Computed values

BiNb2O6 (bismuth niobium oxide) [C2/m] was studied in DFT (r2SCAN), where its maximum local magnetic moment equals 0.19 μB, its spontaneous magnetization equals 0.00 T, its Fermi-level spin polarization magnitude equals 0.00 % and its energy change from FM to the most stable non-FM ordering equals -7 meV per magnetic atom.
Ir3Si (iridium silicide) [I4/mcm] was studied in DFT (r2SCAN), where its formation energy per atom equals -0.40 eV/atom. Experimentally, it has a formation enthalpy of -36.7 kcal/mol (298 K).